DFT results

Task: estimate the DFT-HSE06 result for the Rb2LiIrH6 (11-20) surface (P-3m1, trigonal) (5.9 Å film).
Answer: theoretical smallest direct gap 3.387 eV

Task: estimate the r2SCAN+SOC result for Zr_{Ti} in D019 Ti3In (P6_3/mmc, hexagonal) (1 in 18).
Answer: density of states within about 0.4 eV of the Fermi level 1.120 states/eV per atom

Q: What does DFT-PBEsol give for ordered LaTa2Si0.5Ge1.5C (I4mm, tetragonal)?
A: The formation energy is -0.61 eV per atom.

Q: What does DFT-r2SCAN give for the PuSi (001) surface (Pnma, orthorhombic) (11.2 Å film)?
A: The work function is 3.52 eV.

Task: estimate the DFT-r2SCAN result for Bi_{Te} (site 1 of 3) in ordered MoVS2.5Te1.5 (P3m1, trigonal) (1 in 9).
Answer: density of states within about 0.4 eV of the Fermi level 0.341 states/eV per atom, spin polarisation near the Fermi level -6.38 %, net spin moment of the cell 6.009 μB and largest spin moment on one atom 1.137 μB

Task: estimate the DFT (LDA) result for neutral Ti_{Ga} in Ti5Ga2C3 (R-3m, rhombohedral) (40-atom cell, from the pure elements) (remark: doubtful: it includes the strain energy of another functional's geometry).
Answer: formation energy 1.53 eV

Q: What does DFT-r2SCAN give for Ni_{Si} in Ag2ZnSiO4 (Pc, monoclinic) (1 in 4)?
A: The substitution energy is 7.85 eV.

Task: estimate the DFT-HSE06 result for the Sr4BiBr5 (010) surface (C2/m, monoclinic) (9.2 Å film).
Answer: ionization energy 4.06 eV

Task: estimate the DFT-PBEsol result for the MoRh4 (110) surface (I4/m, tetragonal) (4.3 Å film).
Answer: density of states within about 0.2 eV of the Fermi level 1.961 states/eV per atom

Task: estimate the SevenNet-0 (machine-learned potential) result for a neutral Zn-on-Mg antisite in MgZn2O3 (P-3m1) (48-atom cell, from the pure elements).
Answer: formation energy 2.79 eV

Task: estimate the DFT-HSE06 result for the (010) surface of CuIn3 (P21/m) (3.9 Å film).
Answer: theoretical band gap 0.00 eV

Task: estimate the r2SCAN+rVV10 result for Fe_{Ni} in Ir2CoNi (I4/mmm, tetragonal) (1 in 8).
Answer: density of states within about 0.4 eV of the Fermi level 1.060 states/eV per atom, spin polarisation near the Fermi level 6.04 %, net spin moment of the cell 34.62 μB and largest spin moment on one atom 3.108 μB

Q: What does DFT-r2SCAN give for Tl_{In} in La3InO (R-3m, rhombohedral) (1 in 7)?
A: The lattice constant a is 7.191 Å, the lattice constant c is 8.809 Å, the mean distance from the doped site to its 12 nearest neighbours is 3.600 Å and the change in volume per atom is -0.007 %.

Task: estimate the PET-OMAD-S+D3(BJ) (machine-learned potential) result for NaAg2Cl3 (I4/mmm).
Answer: shear modulus (Hill average) 12.42 GPa, Young's modulus (Hill average) 34.35 GPa, elastic constant C11 63.01 GPa, elastic constant C12 48.74 GPa, elastic constant C13 32.21 GPa and elastic constant C33 85.91 GPa

Q: What does DFT-PBEsol give for Ni substituting for Sn (10-fold site) in Pt2Sn3 (P63/mmc) (5.56% Ni)?
A: The lattice constant a is 4.288 Å, the lattice constant c is 13.13 Å, the mean distance from the doped site to its 10 nearest neighbours is 2.956 Å and the change in volume per atom is -2.070 %.

Task: estimate the optB88-vdW result for Pb substituting for Y (6-fold site) in X2-Y2SiO5 (C2/c) (1 in 8) (remark: doubtful: it includes the strain energy of another functional's geometry).
Answer: substitution energy 8.13 eV

Task: estimate the BLYP result for Nb3WPt2Al6 (R3m, rhombohedral) (remark: doubtful: it includes the strain energy of another functional's geometry).
Answer: energy of mixing from W2PtAl3 and Nb2PtAl3 in the R-3m structure -17.64 meV/atom

Task: estimate the DFT-HSE06 result for Ga3Al2N2P3 (I-4m2, tetragonal).
Answer: lattice constant a 3.589 Å and lattice constant c 24.95 Å

Task: estimate the HSE12 result for the Mn5ZnGa2 (100) surface (I4/mmm, tetragonal) (5.6 Å film) (remark: doubtful: it includes the strain energy of another functional's geometry).
Answer: surface energy 1.02 J/m²

Task: estimate the EAM (force field) result for Co5Pd3 (I4/mmm, tetragonal).
Answer: bulk modulus 183 GPa

Q: What does DFT-r2SCAN give for the (010) surface of ZrO2 (C2/m) (7.4 Å film)?
A: The ionization energy is 6.47 eV.

Task: estimate the EAM (force field) result for Ta2MoFe (Fm-3m, cubic).
Answer: shear modulus (Hill average) 58.48 GPa, Young's modulus (Hill average) 158.6 GPa, elastic constant C11 221.1 GPa, elastic constant C12 165.2 GPa, elastic constant C44 95.32 GPa and Poisson's ratio (Hill average) 0.356

Q: What does PBEsol+SOC give for Pt6Ni5Al (C2/m, monoclinic)?
A: The density of states within about 0.4 eV of the Fermi level is 1.368 states/eV per atom.

Q: What does MS-PBEl give for the (111) surface of TiRh3 (Pm-3m) (6.6 Å film)?
A: The density of states within about 0.2 eV of the Fermi level is 1.105 states/eV per atom.